First-principles data

Q: What does r²SCAN give for an In atom (bonded to 6 O; 3.72 Å from the defect) at interstitial H (charge -1; as H on metal; nearest metals Ga at 1.6 Å, In at 2.8 Å, In at 3.1 Å, In at 3.3 Å and Ga at 3.3 Å) in amorphous 4:1:1 indium-gallium-zinc oxide (remark: not checked against measurements; a learned potential made the glass; usually not the lowest form at this charge; without the cell's charged background, about 0.2 eV higher per unit of positive charge; with the core hole its sign may differ)?
A: The initial-state In 1s core-level binding energy shift relative to the In average in the defect-free film is -0.14 eV and the ΔEB(In 1s, initial state) with respect to the same site in the defect-free cell is -0.04 eV.

Q: What does HSE06 on r²SCAN geometries give for an O atom (bonded to 3 In and 1 Ga at 1.92 to 2.42 Å) in a-InGaO (In:Ga = 2:1) (defect-free, quenched sample 7) (remark: such values missed their lab check; a learned potential made the glass; the sign means little, as η is near 1)?
A: The nuclear quadrupole coupling constant C_Q of ¹⁷O is 2.10 MHz.

Task: estimate the HSE result for a Ga dangling bond back-bonded to three N atoms near the Si3N4/GaN(1-100) interface (0.6 Å into the GaN from interface 1) (remark: one site in one model; this method failed its lab check on Si and SiC).
Answer: vertical transition level relative to the valence band maximum of GaN, q = 0 → +1 2.11 eV, relaxation energy after the vertical transition from charge 0 to +1 0.95 eV and mass-weighted displacement ΔQ between charge states +1 and 0 3.0 amu^½ Å

Q: What does B2GP-PLYP-D3(BJ)//ωB97X-D3(BJ) give for the gas-phase dissociation Zr(OMe)4(SMe2) → Zr(OMe)4 + Me2S (remark: not checked against measurements)?
A: The bond cleavage energy at 0 K is 0.45 eV.

Task: estimate the rev-vdW-DF2 result for tetrakis(dimethylamido)hafnium(IV) on the bare (0001) face of rhenium (coverage 0.95 per nm², intact).
Answer: shortest interfacial N-Re bond, adsorbate N to substrate Re 2.32 Å

Task: estimate the PBEsol on HSE06 geometries result for an N vacancy (charge +3; 6.1 Å into the Al0.25Ga0.75N from the interface at the Ga face (0001) of GaN; nearest its centre are Al at 2.4 Å, Ga at 2.4 Å and Ga at 2.4 Å) in a stack of epitaxial Al0.25Ga0.75N constrained to the in-plane lattice of its GaN(0001) substrate (remark: atoms' shifts narrowly missed their lab check; one small model of the interface; the alloy is an ordered stand-in).
Answer: initial-state contribution to the defect-induced Al 2p binding-energy shift of an atom 2.4 Å from the defect's center 1.70 eV, defect-induced Ga 2p core-level binding energy shift (initial-state approximation, mean of 2 atoms at 2.4 Å from the defect centre) 1.93 eV, initial-state contribution to the defect-induced Ga 2p binding-energy shift of an atom 2.5 Å from the defect's center 1.71 eV, initial-state ΔBE(N 1s) due to the defect (avg. of 2 atoms, lower ΔBE of 2 site types 3.1 Å from defect center) 1.16 eV, initial-state contribution to the defect-induced N 1s binding-energy shift ΔEB of an individual atom 3.1 Å from the defect center (algebraically higher of 2 distinct shifts at that distance) 1.26 eV and initial-state contribution to the defect-induced Ga 2p binding-energy shift of an atom 3.2 Å from the defect's center 1.18 eV

Task: estimate the PBEsol ΔSCF on r²SCAN+rVV10 geometries result for a C atom (in C6H16HfN2; bonded to 3 H and C; 0.6 Å below the adsorbate-free surface's top heavy atom) of the adsorbed product of the step O-H* + O-Hf(NEtMe)3* → (O)2Hf(NEtMe)2* + HNEtMe (earlier: Hf(NEtMe)4 binds at O-H and loses NEtMe as HNEtMe) on InGaZnO4 (amorphous, 6.9 surface OH per nm²) (coverage 0.86 per nm²) (remark: not checked against measurements; one small patch, and a learned potential made the glass; the surface is metastable, as it has a lower form; the product may have lower forms).
Answer: C 1s binding energy shift relative to C bonded to 3 H and one C in gas-phase Hf(NEtMe)4 -0.66 eV

Q: What does HSE give for a substitutional Nb impurity at the Hf site neighboring a substitutional Sr impurity at the Hf site in m-HfO2 (charge 0, spin 1/2, about C1 symmetry, nucleus: O with 2 Hf at 2.03 to 2.09 Å, 1 O at 2.08 Å and 1 Sr at 2.37 Å, with the most spin) (remark: this charge is never the stable one)?
A: The principal component of A(¹⁷O) with the smallest absolute value is 33.4 MHz, the ¹⁷O A-tensor eigenvalue of intermediate magnitude is 35.2 MHz, the principal component of A(¹⁷O) with the largest absolute value is -232 MHz and the A_iso^core(¹⁷O) is 76.4 MHz.

Q: What does r²SCAN give for a Zn atom (bonded to 4 O; 3.70 Å from the defect) at an O vacancy (charge 0; the missing O was bonded to 2 In and 2 Zn; nearest metals In at 1.6 Å, Zn at 1.8 Å, In at 2.3 Å, Zn at 2.5 Å and Zn at 3.4 Å) in amorphous 2:1:3 indium-gallium-zinc oxide (remark: not checked against measurements; a learned potential made the glass; with the core hole its sign may differ)?
A: The initial-state Zn 1s core-level binding energy shift relative to the Zn average in the defect-free film is -0.27 eV and the ΔEB(Zn 1s, initial state) with respect to the same site in the defect-free cell is 0.10 eV.

Task: estimate the r²SCAN+rVV10 result for the band of the Ru-O stretch of O bonded to Mo and Ru (mixed with the Mo-Cl stretch of Cl bonded to Mo; one mode per cell) at the reacting site after the step MoO2Cl2 → MoOCl2* + O* on bare Ru(0001) (1.0 nm² cell) (remark: not checked against measurements; the product may have lower forms).
Answer: IR band intensity per simulation cell (electric field along the surface normal) 0.3 km/mol

Task: estimate the r²SCAN with a full core hole result for an O atom (neighbours Zn at 1.99 Å (which has 3 O), Zn at 2.06 Å (4 O), In at 2.12 Å (5 O), In at 2.19 Å (6 O); 2.0 Å from the defect) at an O vacancy (charge 0; the missing O was bonded to 3 In and 1 Zn; nearest metals In at 1.8 Å, In at 2.0 Å, Zn at 2.5 Å, In at 2.7 Å and In at 3.5 Å) in a-InZnO (In:Zn = 1:3) (remark: such values missed their lab check; a learned potential made the glass; it may ionize in a larger cell).
Answer: E_onset(with defect) − E_onset(without defect) for the same atom's O K-edge absorption -0.31 eV and O K-edge absorption centroid shift relative to the same atom without the defect -0.55 eV

Task: estimate the RPBE on rescaled r²SCAN geometries result for a suspended (110)-oriented film, 0.73 nm in thickness, of Ta2Si in I4/mcm (7 atomic layers, both faces Ta-terminated and cut 0.75 Å above the next Si layer, 300 K, current along [1-1-1]) (remark: not checked against measurements).
Answer: ballistic conductance per unit width G/W 5.38 G₀/nm, ballistic electrical conductance divided by cross-section area 0.568 ×10¹⁵ S/m², (G_bal/A)/(G_bal/A)_bulk 1.28 and conductivity relative to bulk at the same constant relaxation time 1.34

Task: estimate the r²SCAN ΔSCF on r²SCAN+rVV10 geometries result for a surface Zn atom (bonded to 3 O, and to Cl of the adsorbate; 1.4 Å below the adsorbate-free surface's top heavy atom; one of 2 alike) beside reacted HCl (split into Cl (on Zn) and H (on O)) on hydroxylated (0001) surface of wurtzite ZnO with 5.6 bridging OH groups per nm² (coverage 0.92 per nm²) (remark: its lab check passed, but had no case like this; the slab has an unscreened polarization field; the slab's own field lowers the top's lines by roughly 0.2 eV against the substrate's; other products may be lower).
Answer: Zn 2p3/2 CLS relative to the substrate component 0.51 eV and initial-state contribution to the substrate-referenced zinc 2p3/2 binding-energy shift 0.45 eV

Q: What does HSE give for a substitutional Bi impurity at the La site in A-La2O3 (net spin 1 μB at charge -1 and 0 μB at charge -2) (remark: one charge is never the lowest (negative U); the same atoms are lower as another defect; such barriers missed their lab check, and real ones can be far lower)?
A: The classical thermal barrier for electron capture from the 1D configuration-coordinate model, starting charge state -1 is 0.03 eV and the Marcus barrier for electron capture in charge state -1 is 0.03 eV.

Q: What does rev-vdW-DF2 give for the reaction Rh(acac)(cod)* → Rh(acac)* + cod* on Rh(211) (acac: acetylacetonate, cod: 1,5-cyclooctadiene) (remark: this method missed its lab check; the barrier may be too low, as DFT didn't follow the whole path; the barrier may be far too high, as the path may not begin at the reactant's lowest pose; DFT didn't follow the whole path)?
A: The intrinsic activation energy of the surface step, from the adsorbed reactant is 0.58 eV and the transition-state energy relative to the gas-phase reactant is -2.93 eV.

Task: estimate the B3LYP-D4/C-PCM result for the second transition state in the aqueous cleavage of the Si-Si bond of Si(SiH3)F2-SiH3 (a cluster model of silicon) by OH⁻ (no further explicit waters, etchant at 1 mol/L, associative path; at this point: Si-Si breaks).
Answer: d(Si–Si) for the bond to the leaving group 3.398 Å and absolute value of the imaginary frequency 91 cm-1

Q: What does r²SCAN+rVV10 give for a Ga atom (in a molecule with no bond to the surface; bonded to 2 C) of intact adsorbed GaMe3 on clean β-Si3N4(10-10) slab (coverage 0.76 per nm²) (remark: partly dissociated, with a bond stretched by over 18%; at best metastable, as a reacted form is lower)?
A: The shortest Ga-C bond distance is 1.88 Å, the length of the longest gallium–carbon bond is 1.92 Å and the height above the topmost non-hydrogen atom of the adsorbate-free surface is 3.8 Å.

Task: estimate the HISS result for Se on O's site in monoclinic ZrO2 in P21/c (on the O site with 4 Zr neighbours at a mean 2.21 Å, net spin 0 μB at charge +4 and 1 μB at charge +3, in a metastable form at charge +3) (remark: it has rearranged away from the named sites; one charge is never the lowest (negative U); the carrier changes its orbital on the way; from an extrapolated curve; such barriers missed their lab check, and real ones can be far lower).
Answer: classical thermal barrier for electron capture from the 1D configuration-coordinate model, starting charge state +4 0.07 eV

Task: estimate the ωB97M-V without VV10//ωB97X-D3(BJ) result for gaseous MgCp(tBu) (name: (tert-butyl)(cyclopentadienyl)magnesium) (remark: not checked against measurements).
Answer: mean electronic polarisability at zero frequency 19.2 Å3

Q: What does DD-PBE0 on HSE06 geometries give for the Co interstitial in α-Al2O3 in R-3c (charge +2, spin 3/2, about Ci symmetry, nucleus: Al with 6 O at 1.83 to 2.03 Å, 3.7 Å from the atom with the most spin, mean of 2 alike) (remark: the isotropic part lacks core polarization)?
A: The ²⁷Al isotropic hyperfine coupling constant is 0.94 MHz and the ²⁷Al dipolar hyperfine coupling b (A∥ = a_iso + 2b) is 0.47 MHz.

Q: What does r²SCAN+rVV10 give for the reaction ZnEt2 → ZnEt* + Et* (dissociative adsorption) on Co(0001) clean surface (0.84 nm² cell) (remark: this method missed its lab check on barriers; no saddle was found)?
A: The reaction barrier referenced to the starting point of the path is 0.00 eV.

Q: What does HSE give for a substitutional C impurity at the O site in cassiterite (SnO2) (net spin 1 μB at charge +5 and 0 μB at charge +4, in a metastable form at charge +4) (remark: it has rearranged away from the named sites; one charge is never the lowest (negative U); the same atoms are lower as another defect; an unsure charge correction)?
A: The (5+/4+) level relative to the valence band maximum is 1.31 eV and the (5+/4+) level's depth below the conduction band minimum is 1.55 eV.

Task: estimate the rev-vdW-DF2 result for H2 on Br-precovered Mo(321) (7.2 Br/nm²) (1.11 nm² cell).
Answer: nearest-neighbour H_ads–Mo_surf distance 1.94 Å and H–H bond distance in the adsorbate 0.84 Å

Task: estimate the HSE result for a Si vacancy with added 4 H near the interface of SiO2 on the polar faces of 4H-SiC (0.7 Å into the 4H-SiC from interface 1, the Si face, (0001), of 4H-SiC against SiO2) (remark: one site in one model; one charge is only metastable; the defect moves or rebonds away from this site; includes a wider rearrangement of the stack; its depth differs with its charge; this method missed its lab check).
Answer: thermodynamic transition level ε(+4/0) relative to the 4H-SiC valence band maximum -0.93 eV